{"formula": "β-Si3N4(0001) surface terminated with 6.0 Si-H and 6.0 NH groups per nm²", "case": "tetrakis(dimethylamido)hafnium adsorbed, cell footprint 1.50 nm²", "xc": "r²SCAN+rVV10", "shortest distance from the molecule's Hf to the surface's N [Å]": 3.13, "net Bader charge of the adsorbed molecule [e]": 0.01}